{"compound": "aqueous cleavage of the B-N bond of B(OH)2-NHBH2 (a cluster model of boron nitride) by F⁻", "system": "associative pathway, 3 additional explicit waters, etchant concentration 1 mol/L", "method": "r²SCAN-D4/SMD//B3LYP-D4", "remark": "this method missed its lab check; the change with temperature is unreliable", "log10 k (Eyring, per bond, k in s⁻¹, 80 °C, 1 M etchant)": -3.9}
{"compound": "amorphous InGaZnO_x (In/Ga/Zn molar ratio 4/2/3)", "system": "nearest metal to an H on metal at an O vacancy holding one H (charge -1; with two electrons trapped on metals)", "method": "HSE06 ΔSCF on r²SCAN geometries", "remark": "not checked against measurements; a learned potential made the glass; some sites may ionize in a larger cell; some sites include a lasting rearrangement of the glass; most sites are probably less stable than at charge +1", "1σ scatter in ΔEB(Ga 2p) over 5 sites where the atom is Ga [eV]": 0.13}
{"compound": "(111)-oriented silicon in which every top surface atom carries one H atom", "system": "etch step (*Si)3Si• + BCl3(g) → (*Si)3SiCl + BCl2(g) (the dangling bond taking Cl from BCl3), lateral cell size: 1.15 nm²", "method": "r²SCAN+rVV10", "remark": "this method missed its lab check on barriers; a state is metallic, and so sensitive to the k-mesh; semilocal DFT tends to lower or remove radicals' barriers", "activation barrier relative to the adsorbed reactants [eV]": 1.08, "effective barrier (largest energy rise from an earlier to a later state along the pathway, including desorption) [eV]": 1.21}
{"compound": "insertion SiH2(CH3)2(g) + SiH2(g) → CH3SiH(CH3)SiH3(g)", "method": "ωB97M-V//ωB97X-D3(BJ)", "enthalpy change of the reaction at 298 K [kJ/mol]": -215.3, "reaction Gibbs free energy (T = 100 °C, p = 1 bar) [kJ/mol]": -162.3, "reaction Gibbs free energy (T = 200 °C, p = 1 bar) [kJ/mol]": -147.9, "reaction Gibbs free energy (T = 300 °C, p = 1 bar) [kJ/mol]": -133.6, "reaction Gibbs free energy (T = 400 °C, p = 1 bar) [kJ/mol]": -119.4}
{"compound": "loss of one H atom from adsorbed AlH2 to the Al/Rh-terminated RhAl(110) surface, leaving AlH* and H*", "method": "rev-vdW-DF2", "remark": "this method puts whole depositions too far uphill", "reaction energy E_rxn, non-interacting separate adsorbates [eV]": -0.07}
{"compound": "NaTaO3 with the perovskite structure", "system": "monodomain Pnma phase, (001) film biaxially strained by 0%, pseudocubic setting with a ≤ b, fixed-strain response at 0 K", "method": "PBEsol", "remark": "the same calculation in r2SCAN+rVV10 missed its lab check; the soft mode is very sensitive to the pseudopotentials", "effective dielectric constant perpendicular to the film plane over a ±1 MV/cm field range": 134, "P(1 MV/cm) − P(0) along the film normal [μC/cm²]": 11.75, "electrostatic energy density stored at 1 MV/cm along the film normal [J/cm³]": 5.21}
{"compound": "ethanol adsorbed on clean Mo(110)", "system": "molecularly adsorbed at 0.89 per nm²", "method": "vdW-DF2", "d_min(O_ads-Mo_surf) [Å]": 2.50}
{"compound": "gas-phase reaction between WOF4 and NH3 yielding the addition product W(NH2)(OH)F4", "method": "PW6B95-D3(BJ)//ωB97X-D3(BJ)", "remark": "not checked against measurements", "enthalpy change of the reaction at 298 K [kJ/mol]": 4.5}
{"compound": "reaction IrCp(CO)2(g) + 5/2 N2H4(g) → Ir(s) + 5 HCN(g) + 2 CO(g) + 5 H2(g)", "method": "optB88-vdW//rev-vdW-DF2", "remark": "this method missed its lab check, putting depositions too far uphill", "ΔEel for the reaction [eV]": 5.92, "Gibbs free energy of reaction at 200 °C and 1 bar partial pressure of each gas [eV]": -1.34, "Gibbs free energy of reaction at 300 °C and 1 bar partial pressure of each gas [eV]": -2.53, "Gibbs free energy of reaction at 400 °C and 1 bar partial pressure of each gas [eV]": -3.74}
{"compound": "aqueous oxidation of the Si-H bond of Si(OSiH3)3-H (a cluster model of silicon's native oxide) by peracetic acid", "system": "3 extra explicit H2O, [etchant] = 1 M, multistep oxidation pathway", "method": "ωB97M-V/SMD//B3LYP-D4", "remark": "this method missed its lab check", "Gibbs free energy barrier at 25 °C (largest rise from the reactants or any preceding minimum) [kJ/mol]": 111.4, "log10 k (Eyring, per bond, k in s⁻¹, 25 °C, 1 M etchant)": -6.7, "Eyring log(k2/M⁻¹ s⁻¹) per bond at 25 °C and infinite dilution": -6.7}
{"compound": "Nb", "space_group": "Im-3m", "system": "Nb migration by the vacancy mechanism, self-diffusion", "method": "r2SCAN", "defect-induced volume change upon relaxation, lowest-energy state [Å3]": -7.8, "defect relaxation volume in the saddle-point configuration [Å3]": -7.9}
{"compound": "amorphous InGaZnO4 (cooled at 270 K/ps)", "system": "O atom (bonded to 3 In and 1 Zn; 2.83 Å from the defect) at an O vacancy holding one H (charge +1; as H on metal; the missing O was bonded to 2 In and 2 Zn; nearest metals Zn at 2.0 Å, Zn at 2.0 Å, In at 2.1 Å, Zn at 3.2 Å and Ga at 3.3 Å)", "method": "r2SCAN", "remark": "not checked against measurements; a learned potential made the glass; includes a lasting rearrangement of the glass; without the cell's charged background, about 0.2 eV higher per unit of positive charge; with the core hole its sign may differ", "initial-state O 1s core-level shift (CLS) from the mean O binding energy in the defect-free film [eV]": -0.13, "initial-state O 1s core-level shift (CLS) from the same atom's binding energy in the pristine structure [eV]": -0.07}
{"compound": "gas-phase reaction LaCp2(SMe) → LaCp2 + SMe", "method": "PBE0-D3(BJ)", "interatomic distance from lanthanum to the sulfur atom of the leaving ligand in the reactant [Å]": 2.720, "total bond order to the leaving ligand (Wiberg-Mayer analysis)": 0.86, "k_rel (relaxed force constant) of the bond undergoing dissociation [N/m]": 123, "atoms-in-molecules (AIM) charge on the leaving ligand in the reactant [e]": -0.67, "electronic dissociation energy to frozen fragments [kJ/mol]": 372}
{"compound": "bare Cu(111) versus amorphous TiO2 with 4.1 OH per nm²", "system": "initial uptake of HfCl4 after the inhibitor pyridine (100 Pa; a full layer wherever it stays), precursor at 10 Pa", "method": "transition-state theory on rev-vdW-DF2//r²SCAN+rVV10 (no better than guessing on published processes)", "remark": "this method missed its lab check on sticking probabilities; first steps on ideal surfaces, not a film's selectivity; one patch of a glass that a learned potential made; the limits are for a further step that takes 1 s or no time; this approach missed its lab check on selectivity; uptake on Cu(111) is rough; uptake on TiO2 may be too high", "lower limit of log10 r_uptake(Cu(111)) − log10 r_uptake(TiO2) at 150 °C": -8.8, "lower limit of log10 r_uptake(Cu(111)) − log10 r_uptake(TiO2) at 250 °C": -10.2, "lower limit of log10 r_uptake(Cu(111)) − log10 r_uptake(TiO2) at 350 °C": -11.1, "upper limit of log10 of the uptake rate on Cu(111) over that on TiO2 at 150 °C": 0.0, "upper limit of log10 of the uptake rate on Cu(111) over that on TiO2 at 250 °C": 0.0, "upper limit of log10 of the uptake rate on Cu(111) over that on TiO2 at 350 °C": -0.1}
{"compound": "gaseous Ti(OMe)2", "system": "name: dimethoxotitanium", "method": "PBE0-D3(BJ)//ωB97X-D3(BJ)", "remark": "the singlet is spin-contaminated, so the true gap is probably about twice this", "relative electronic energy of the singlet (triplet = 0) [eV]": 0.47}
{"compound": "gaseous Ta(NMe2)5⁺", "system": "doublet, cation of: pentakis(dimethylamido)tantalum (PDMAT)", "method": "ωB97X-D3(BJ)", "energy of zero-point vibrations [eV]": 11.223}
{"compound": "the reaction SiH2N(CH3)2* → SiHN(CH3)2* + H* on Si-terminated TiSi(210) (axes b < c < a)", "method": "harmonic transition-state theory on RPBE//rev-vdW-DF2", "log10 k_fwd (s⁻¹) at 200 °C": 10.5, "log10 k_fwd (s⁻¹) at 300 °C": 11.0, "log10 k_fwd (s⁻¹) at 400 °C": 11.3, "log10(k_rev/s⁻¹) at 300 °C, per site at unit coverages": 11.7}
{"compound": "CO-covered Al-terminated θ-CuAl2(001)", "system": "periodic surface cell of 1.46 square nanometres", "method": "optB88-vdW//rev-vdW-DF2", "remark": "not checked against measurements; the surface itself rearranges", "integral adsorption energy per adsorbate at 5.5 nm⁻² (negative if bound) [eV]": -1.11, "integral adsorption energy per adsorbate at 17.1 nm⁻² (negative if bound) [eV]": -0.71}
{"compound": "gaseous In(iPrCp)", "method": "PBE0-D3(BJ)", "permanent electric dipole moment [D]": 0.72, "HOMO energy level [eV]": -6.31, "computed HOMO–LUMO gap [eV]": 5.67, "zero-point vibrational energy [kJ/mol]": 439.1, "standard molar entropy S°_m(298 K) [J/(mol K)]": 414, "harmonic wavenumber of the strongest infrared band [cm⁻¹]": 787}
{"compound": "the gas-phase dissociative electron attachment e⁻ + W(CO)(NO) → W(NO)⁻ + CO", "method": "r²SCAN-D4//ωB97X-D3(BJ)", "remark": "not checked against measurements; a ground state's spin is unsure", "thermodynamic threshold (T = 0 K) [eV]": 0.46}
{"compound": "wurtzite-structure GaN containing 25 at.% calcium and 25 at.% silicon relative to total cations", "system": "zero pressure, one Ga24Ca12Si12N48 SQS", "method": "r²SCAN+rVV10", "remark": "not checked against measurements", "static dielectric tensor component ε11 = ε22 at constant strain (3 ∥ c)": 11.07, "static k value along c at fixed strain": 11.91}
{"compound": "bixbyite In2O3", "space_group": "Ia-3", "system": "defect pair of Ti at the In position and a vacancy on the In sublattice (Ti_In–V_In), charge -1, spin 1/2, on the In site with 6 O at a mean 2.18 Å and the In site with 6 O at a mean 2.19 Å, about C1 symmetry, nucleus: Ti with 6 O at 1.82 to 2.22 Å, part of the defect, 5.28 Å from the atom with the most spin", "method": "DD-PBE0 on HSE06 geometries", "remark": "transition-metal guests' couplings missed their lab check; this charge is never the stable one", "⁴⁷Ti isotropic hyperfine coupling constant [MHz]": 0.02, "anisotropic HFCC b(⁴⁷Ti) in A∥ = A_iso + 2b [MHz]": -0.03}
{"compound": "wurtzite-type Zn0.67Mg0.33O containing La at 12.5% of cation sites and charge-balancing cation vacancies at 6.25% of cation sites", "system": "fully relaxed, single Zn23Mg16La6O48 SQS, single domain", "method": "PBEsol", "remark": "not checked against measurements", "second-order elastic constant C11 [GPa]": 144, "second-order elastic constant C12 [GPa]": 84, "second-order elastic constant C13 [GPa]": 73, "second-order elastic constant C33 [GPa]": 147, "second-order elastic constant C44 [GPa]": 34}
{"compound": "excess Al atom in non-crystalline Al2SiO5", "system": "EF = (E_VBM + E_CBM)/2", "method": "HSE06 on r²SCAN geometries", "remark": "not checked against measurements; a learned potential made the glass", "ground-state charge state [e]": 3}